CaF2-type CoSi₂ was studied in vdW-DF3-opt2, where its longitudinal sound velocity equals 7.41 km/s, its transverse sound velocity v_t equals 3.69 km/s and its Debye temperature (Θ_D) equals 526 K. Experimentally, CoSi2 (Fm-3m) has a Debye temperature of 520 K (calorimetric, low-temperature specific heat).

Within OFR2, tetragonal U₃Si is found to have a length of lattice vector a of 5.928 Å and a lattice parameter c of 8.465 Å. Measurements on it find a = 6.03, c = 8.7 Å (SiU3 type).